Computed values

* HfSe<sub>4</sub>Si in Cmmm, no. 65: DFT (PBE) density 6.063 g/cc, avg. NN distance r<sub>NN</sub> 2.529 Å, unit-cell edge length a 8.675 Å, b lattice parameter 8.921 Å, lattice constant c 3.698 Å, average nearest-neighbor distance at the 6-coordinate Si site 2.506 Å
* wurtzite Si<sub>0.5</sub>Ge<sub>0.5</sub>: SevenNet-0 (machine-learned potential) isotropic shear modulus μ (Hill approximation) 32.42 GPa, Young's modulus (Voigt–Reuss–Hill average) 85.29 GPa, relative energy vs. the P3m1 polymorph 2.12 meV atom⁻¹
* alpha-Ca<sub>2</sub>O<sub>4</sub>Si in P-3m1, no. 164: HSE06@PBE computed band gap 6.02 eV
* GaInN<sub>5</sub>Sc<sub>3</sub> in I4mm, no. 107, uniaxial strain ε = -0.5% along [001]: DFT (PBE) E<sub>strained</sub> − E<sub>unstrained</sub> 0.215 meV atom⁻¹, applied uniaxial stress (σ > 0 for tension) -1.186 GPa
* Mn6IrAu in P-6m2: MACE-MPA-0 (machine-learned potential) (remark: without LO-TO splitting) ω<sub>max</sub>(Γ) 200 cm^-1
* Li<sub>2</sub>NbO<sub>6</sub>Ta in R3, no. 146, under an applied pressure of 4 GPa: DFT (PBEsol) direction-averaged hole mass m<sub>h</sub> (harmonic mean) 2.173 m_e
* BiNa<sub>2</sub>NbO<sub>6</sub> in R-3, no. 148, under an applied pressure of 2 GPa: DFT (PBE) computed lowest direct bandgap 1.546 eV
* Co<sub>2</sub>Fe<sub>5</sub>Ni<sub>2</sub>Pd in P4/mmm, no. 123, under an applied pressure of 6 GPa: vdW-DF-cx magnetization M 1.87 Bohr magnetons per atom